- ReMnGe2 in C2/m: r2SCAN formation energy 0.04 eV per atom
- orthorhombic Li1 Mg5 Ni2 O8 in Immm: r2SCAN+U net magnetic moment 0.19 μB per atom
- CuNiHfO4 in P-1: r2SCAN+U largest atomic moment 1.65 μB, magnetisation 0.05 T
- monoclinic Bi3 S3 Sb5 Se7 Te2 in P2_1/m: r2SCAN+rVV10 volume 29.7 Å³ per atom
- monoclinic B1 Fe3 O5 in P2/m: r2SCAN+U bulk modulus 175 GPa
- hexagonal Ge1 Pd6 Sb1 Sn1 in P-6: r2SCAN density 10.64 g/cm³, energy above competing phases -8 meV/atom, cohesive energy 4.33 eV/atom, states at Fermi level 0.16 per eV per atom
- monoclinic K4 Te3 Zn1 in P2_1/m, no spin: r2SCAN calculated band gap 2.27 eV
- rhombohedral Mg1 Mo2 O7 in R-3: r2SCAN net magnetic moment 0.00 μB per atom
- CrRh2Pt in P4/mmm: r2SCAN largest atomic moment 2.93 μB, magnetisation 0.00 T, size of the spin polarisation at Fermi level 0.00 %, lead of parallel spins over the best other order -34 meV per magnetic atom
- monoclinic Al1 B1 O5 V1 in P2_1/c: r2SCAN+U density 3.34 g/cm³, energy above competing phases 42 meV/atom
- tetragonal As1 Fe5 N4 in I-4: r2SCAN+rVV10 formation energy -0.07 eV per atom
- monoclinic B1 K3 N2 in P2_1/c, no spin: r2SCAN formation energy -0.57 eV per atom
- rhombohedral Mo1 O3 Sc1 in R3c: r2SCAN+U bulk modulus 196 GPa
- rhombohedral Ag4 F14 Fe3 K1 in R-3m: r2SCAN formation energy -2.14 eV per atom
- orthorhombic Bi1 Ir2 O6 Pt1 in Cmmm: r2SCAN net magnetic moment 0.00 μB per atom
- rhombohedral Mg1 N8 Sc1 Ti3 V3 in R-3m: r2SCAN bulk modulus 248 GPa
- tetragonal C2 Cr1 V2 in I4/mmm, u: 6.0, j: 0.45, double counting: fixed, bands: pbesol, kelvin: 600: PBEsol+DMFT at 600 K with U = 6 eV, J = 0.45 eV and a fixed double counting magnetic ions' share of the states at the poorer edge of the gap by DMFT, taken as 0 if there is no gap or a wide band sets it 0.00 %
- triclinic Co1 Cu1 O2 in P-1: r2SCAN+U net magnetic moment 0.08 μB per atom
- trigonal La2 Ni1 S6 Sn1 in P-3m1: r2SCAN+rVV10 formation energy -1.20 eV per atom
- monoclinic In2 Te3 in Cc: r2SCAN+rVV10 density 5.66 g/cm³, energy above competing phases -7 meV/atom, cohesive energy 2.98 eV/atom [experiment: In2 Te3 (F-43m): cohesive energy = 2.72 eV per atom (heats of formation); In2 Te3 (α, ordered-vacancy zincblende type, F-43m): density = 5.79 g/cm³ (probably mixture of two ordered phases)]
- ReTe2Cl12 in P-1: r2SCAN+rVV10 density 3.56 g/cm³, energy above competing phases -16 meV/atom, cohesive energy 2.77 eV/atom
- cubic V in P4_132, no spin: r2SCAN density 6.18 g/cm³, cohesive energy 4.51 eV/atom, states at Fermi level 1.166 per eV per atom [experiment: V (Im-3m): cohesive energy = 5.3 eV per atom (sublimation energy); V (bcc, Im-3m): density = 6.02 g/cm³]
- tetragonal Ir1 O6 Os2 in P4_2/mnm: r2SCAN calculated band gap 0.00 eV
- orthorhombic B4 Fe2 Nb1 in Immm: r2SCAN density 6.77 g/cm³, energy above competing phases 34 meV/atom, cohesive energy 6.22 eV/atom, states at Fermi level 0.33 per eV per atom
- orthorhombic N2 Nb1 in Cmce: r2SCAN volume 9.0 Å³ per atom
- Mn4RuOsZn2C in Pmmm: r2SCAN largest atomic moment 3.05 μB, magnetisation 1.35 T, size of the spin polarisation at Fermi level 12 %, lead of parallel spins over the best other order 38.6 meV per magnetic atom
- orthorhombic Ni1 W3 in Pbcm: r2SCAN density 17.43 g/cm³, energy above competing phases 36 meV/atom, cohesive energy 7.13 eV/atom, states at Fermi level 0.41 per eV per atom
- V7CrGa4N4 in P63mc: r2SCAN density 6.64 g/cm³, energy above competing phases 29 meV/atom, cohesive energy 4.98 eV/atom, states at Fermi level 0.54 per eV per atom
- orthorhombic Fe2 Mg1 Se4 in P222: r2SCAN+rVV10 density 4.17 g/cm³, cohesive energy 3.81 eV/atom
- triclinic Ba8 C15 W8 in P1: r2SCAN+rVV10 (remark: the magnetic order is undecided) net magnetic moment 0.01 μB per atom
- BaCaCrF7 in P2/c: HSE06 volume 14.3 Å³ per atom
- monoclinic S3 Sb1 Sc1 in P2_1/m: r2SCAN+rVV10 volume 22.0 Å³ per atom